Simulation summary

compound; system; functional; Bader effective charge of an individual Ge atom at a distance of 4.0 Å from the defect center [e]; Ge Bader charge averaged over 3 atoms located 4.1 Å from the center of the defect [e]; Ge Bader charge averaged over 2 atoms located 4.2 Å from the center of the defect [e]; Bader effective charge of an individual Ge atom at a distance of 4.5 Å from the defect center [e]; Bader effective charge of an individual Ge atom at a distance of 4.9 Å from the defect center [e]
germanium; substitutional N dopant adjacent to a F interstitial, defect charge 0, lattice constants taken from experiment; DFT (r2SCAN); -0.01; -0.02; -0.01; 0.01; 0.00